Simulation summary

RPBE gives the (10-10) face of indium molybdenum telluride (InMo3Te3) [P63/m] a RPBE ΔE_ads(*H) of 0.60 eV, an E_ads of OH (RPBE) of -0.135 eV and a difference in adsorption energy (H minus OH) calculated with the RPBE functional of 0.74 eV. RPBE gives hafnium germanide (Hf2Ge) [I4/mcm] a RPBE ΔE_ads(*H) of -1.04 eV. RPBE predicts that the (0001) surface of Ti4SnSe8 [R-3m] (remark: relaxed again to a c axis 6% longer than its try's) has a RPBE ΔE_ads(*H) of 0.68 eV. RPBE gives the (001) face of tantalum copper germanide (TaCuGe2) [P4/nmm] (slab: large) a RPBE ΔE_ads(*H) of -0.25 eV, a RPBE ΔE_ads(*Cl) of -0.90 eV and a DFT-RPBE ΔΔE_ads(H − Cl) of 0.65 eV. RPBE gives chalcopyrite MgSiP2 (remark: −0.33 eV on another face) a RPBE ΔE_ads(*H) of 0.22 eV. RPBE predicts that BaAuTl3 intermetallic [I4mm] (remark: relaxed again to a c axis 8% longer than its try's) has a RPBE ΔE_ads(*H) of 0.26 eV. RPBE gives the (100) surface of CaCr4C4 [I4/m] a RPBE ΔE_ads(*H) of -0.57 eV. RPBE gives the (100) surface of MoB [I41/amd] (slab: large) a RPBE ΔE_ads(*H) of -0.82 eV. RPBE predicts that the (10-14) face of Fe7GaAl4 intermetallic [P-3m1] has a RPBE ΔE_ads(*H) of -0.30 eV, an E_ads of CH3 (RPBE) of 0.89 eV and a difference in adsorption energy (H minus CH3) calculated with the RPBE functional of -1.19 eV. RPBE predicts that the (10-10) surface of Zr2TiN [P63/mmc] (slab: large) has a RPBE ΔE_ads(*H) of -1.18 eV, an E_ads of OH (RPBE) of -2.338 eV and a difference in adsorption energy (H minus OH) calculated with the RPBE functional of 1.15 eV. RPBE predicts that the (001) face of Ti2Ag intermetallic [I4/mmm] has a RPBE ΔE_ads(*H) of -0.64 eV, a RPBE ΔE_ads(*S) of -3.57 eV and a DFT-RPBE ΔΔE_ads(H − S) of 2.93 eV. RPBE gives the Nb3SiC (130) surface [Cmcm] a RPBE ΔE_ads(*H) of -0.94 eV. RPBE gives the (023) face of potassium copper telluride (K2Cu5Te5) [Cmcm] (remark: relaxed again to a volume 9% larger than its try's) a RPBE ΔE_ads(*H) of 0.31 eV, an E_ads of OOH (RPBE) of 3.763 eV and a difference in adsorption energy (H minus OOH) calculated with the RPBE functional of -3.45 eV. RPBE predicts that the (110) face of Mg3Ni2Ga intermetallic [Fd-3m] has a RPBE ΔE_ads(*H) of -0.42 eV, an E_ads of CO (RPBE) of -1.41 eV and a difference in adsorption energy (H minus CO) calculated with the RPBE functional of 1.00 eV. RPBE gives the Zr6P2O (310) surface [C2/m] a RPBE ΔE_ads(*H) of -1.18 eV, an E_ads of OH (RPBE) of -1.90 eV and a difference in adsorption energy (H minus OH) calculated with the RPBE functional of 0.72 eV. RPBE predicts that the (111) face of palladium telluride (Pd7Te) [Fm-3m] has a RPBE ΔE_ads(*H) of -0.43 eV, an E_ads of CO (RPBE) of -1.555 eV and a difference in adsorption energy (H minus CO) calculated with the RPBE functional of 1.13 eV.